When the (010) face of InAl2P3 (Cc, no. 9) (17.8 Å film) is calculated with r2SCAN+D4, the EA is 4.15 eV.

When Mo4Ni3 (Cmmm, no. 65) is calculated with HSE06 (remark: doubtful: the cells may be in different spin or electronic states, so their differences needn't come from the stated change), the density of states N(E) averaged over approximately E_F ± 0.4 eV is 0.807 states/eV per atom.

When the (010) face of YSeO3F (P2_1/m, no. 11) (14.0 Å film) is calculated with rev-vdW-DF2, the VBM depth below vacuum is 6.81 eV.

We ran PBEsol on the (110) surface of YSc2Ni3 (P4/mmm) (9.0 Å film) and found that its surface formation energy is 1.30 J/m².